Calculated properties

We ran MACE-MPA-0 (machine-learned potential) on O3RbSn2Tl (space group R-3m, rhombohedral) (remark: without LO-TO splitting) and found that its highest phonon wavenumber at q = 0 (without LO–TO splitting) is 545 cm-1.
We ran SevenNet-0 (machine-learned potential) on Ge3Si5Sn2 (space group Cm, monoclinic) and found that its Debye characteristic temperature from elastic data is 262.0 K.
When Sc2Ge2O7 (space group Fd-3m) is calculated with DFT (PBEsol), the V/N is 10.1 Å³/atom.
We ran EV93 on La2MoO6 (space group I-42m) and found that its photon energy at which the absorption coefficient reaches 10 μm⁻¹ is 4.207 eV, its reflectance at 589 nm is 14.06 %, its n at 589 nm is 2.200, its optical extinction coefficient at a wavelength of 589 nm is 0.000, its n at 193 nm is 2.062 and its optical extinction coefficient at a wavelength of 193 nm is 0.821.
When CdMg2S5Zn2 (space group I-4m2, tetragonal) is calculated with B3PW91, the calculated lowest direct band-gap energy E_dir is 3.777 eV.
We ran DFT (PBEsol) on yavapaiite-type GeO8P2Sr (space group C2/m, monoclinic) (biaxial ε∥ = +1.2%, (001) plane) and found that its median optical transition energy is 11.42 eV, its E(ε) − E(0) is 2.091 meV/atom and its ⟨σ∥⟩ (tension positive) is 2.640 GPa.
When AlNi6Te2 (space group I4mm, tetragonal) is calculated with r2SCAN meta-GGA, the V/N is 14.3 Å³/atom.
When Na3NiO2 (space group P42/mnm, tetragonal) (FM ordering) is calculated with mBEEF, the maximum local spin moment is 0.857 μ_B.
When CsO2Rb (space group C2/c, monoclinic) is calculated with DD-r2SCANH, the calculated bandgap is 4.81 eV.
When CoNi8Pt2 (space group C2/m, monoclinic) is calculated with vdW-DF-cx, the mean density of states in a window of roughly ±0.4 eV centred on EF is 1.411 states/eV per atom, the spin polarization ratio near the Fermi energy is -55.18 % and the maximum local spin moment is 1.787 μ_B.
When chalcopyrite As2CdSi (space group I-42d, tetragonal) is calculated with vdW-DF-cx, the V/N is 24.4 Å³/atom.
We ran DFT (PBEsol) on CuGdO2 (space group R-3m, rhombohedral) and found that its net magnetization is 1.75 μ_B/atom.